Calculated properties

Compound; Case; Functional; Remark; Bond dissociation energy at 0 K [eV]
gas-phase dissociation MoCl2(PMe3)2 → MoCl(PMe3)2 + Cl; -; ωB97M-V//ωB97X-D3(BJ); "not checked against measurements; a ground state's spin is unsure"; 4.69
gas-phase dissociation SnEtCl2 → SnEtCl + Cl; -; CCSD(T)//ωB97X-D3(BJ); not checked against measurements; 2.55
gas-phase dissociation ZrCl3(OPh) → ZrCl2(OPh) + Cl; -; ωB97M-V//ωB97X-D3(BJ); not checked against measurements; 4.95
gas-phase dissociation GaH(NMe3) → Ga(NMe3) + H; -; PBE0-D3(BJ)//ωB97X-D3(BJ); not checked against measurements; 2.75
gas-phase dissociation InCl(OtBu) → InCl + OtBu; -; ωB97M-V//ωB97X-D3(BJ); not checked against measurements; 1.15
gas-phase dissociation SiF(OEt) → Si(OEt) + F; -; r2SCAN-D4//ωB97X-D3(BJ); not checked against measurements; 6.40
the gas-phase dissociation PH2(NEtMe) → PH2 + NEtMe; -; r2SCAN-D4//ωB97X-D3(BJ); not checked against measurements; 2.45
splitting of a free TiF2(OH)2 molecule into neutral TiF(OH)2 and F fragments; -; ωB97M-V//ωB97X-D3(BJ); not checked against measurements; 5.61
the gas-phase dissociation AlMe(OEt) → Al(OEt) + CH3; -; ωB97M-V//ωB97X-D3(BJ); not checked against measurements; 1.24
gas-phase dissociation ZnMe(dmae) → ZnMe + dmae; dmae: 2-dimethylaminoethoxo; ωB97M-V//ωB97X-D3(BJ); not checked against measurements; 4.20
the gas-phase dissociation α-terpinene → C7H9 (SMILES CC1=CC=[C]CC1) + iPr; parent molecule: 1-isopropyl-4-methyl-1,3-cyclohexadiene; ωB97M-V//ωB97X-D3(BJ); not checked against measurements; 4.26
the gas-phase dissociation Sb(vinyl)3 → Sb(vinyl)2 + C2H3; -; B2GP-PLYP-D3(BJ)//ωB97X-D3(BJ); not checked against measurements; 2.74
splitting of a free GeHFCl molecule into neutral GeHCl and F fragments; -; CCSD(T)//ωB97X-D3(BJ); not checked against measurements; 3.81
gas-phase dissociation NEtMe2 → NMe2 + C2H5; parent molecule: ethyldimethylamine; r2SCAN-D4//ωB97X-D3(BJ); not checked against measurements; 2.85
gas-phase dissociation SnCl2(NHMe2) → SnCl2 + HNMe2; -; B2GP-PLYP-D3(BJ)//ωB97X-D3(BJ); not checked against measurements; 1.20
gas-phase dissociation Rh(acac)(C4H6) → Rh(acac) + 1,3-C4H6; acac: acetylacetonato, ligand: butadiene; ωB97M-V//ωB97X-D3(BJ); "not checked against measurements; a ground state's spin is unsure; spin-contaminated"; 2.87
the gas-phase dissociation GaH(NH2)2 → GaH(NH2) + NH2; -; B2GP-PLYP-D3(BJ)//ωB97X-D3(BJ); not checked against measurements; 3.88
the gas-phase dissociation WCpH → WCp + H; -; CCSD(T)//ωB97X-D3(BJ); "not checked against measurements; a ground state's spin is unsure; a structure keeps a stray imaginary mode"; 3.53
the gas-phase dissociation AlMe2(nBu) → AlMe2 + nBu; -; PBE0-D3(BJ)//ωB97X-D3(BJ); not checked against measurements; 3.19
splitting of a free YCl3(NH3) molecule into neutral YCl2(NH3) and Cl fragments; -; r2SCAN-D4//ωB97X-D3(BJ); not checked against measurements; 5.65
gas-phase dissociation SiH3(OPh) → SiH3 + OPh; -; ωB97M-V//ωB97X-D3(BJ); not checked against measurements; 3.95
gas-phase dissociation tBuCOOH → (CH3)3CCO + OH; parent molecule: pivalic acid; ωB97M-V//ωB97X-D3(BJ); not checked against measurements; 4.62
splitting of a free C3F6 molecule into neutral CF3CFCF and F fragments; parent molecule: hexafluoropropene; ωB97M-V//ωB97X-D3(BJ); not checked against measurements; 5.49
gas-phase dissociation tBuNH2 → NHtBu + H; parent molecule: tert-butylamine; ωB97M-V//ωB97X-D3(BJ); not checked against measurements; 4.25
splitting of a free SiFCl2Br molecule into neutral SiFClBr and Cl fragments; -; PBE0-D3(BJ)//ωB97X-D3(BJ); not checked against measurements; 4.62
the gas-phase dissociation Ga(OMe)3 → Ga(OMe)2 + OCH3; -; B2GP-PLYP-D3(BJ)//ωB97X-D3(BJ); not checked against measurements; 3.76
splitting of a free SeOCl2 molecule into neutral SeOCl and Cl fragments; -; r2SCAN-D4//ωB97X-D3(BJ); not checked against measurements; 2.28
the gas-phase dissociation BCl(NH2)2 → B(NH2)2 + Cl; -; PBE0-D3(BJ)//ωB97X-D3(BJ); not checked against measurements; 5.22
the gas-phase dissociation TiCp(OH) → Ti(OH) + Cp; -; ωB97M-V//ωB97X-D3(BJ); "not checked against measurements; a ground state's spin is unsure"; 4.53
gas-phase dissociation InMe3(NHMe2) → InMe3 + HNMe2; -; B2GP-PLYP-D3(BJ)//ωB97X-D3(BJ); not checked against measurements; 0.84
the gas-phase dissociation GeClBr3 → GeClBr2 + Br; -; PBE0-D3(BJ)//ωB97X-D3(BJ); not checked against measurements; 3.06
OCH2CF3(g) dissociating to CF3(g) and HCHO(g); parent molecule: 2,2,2-trifluoroethoxyl radical; ωB97M-V//ωB97X-D3(BJ); not checked against measurements; 0.90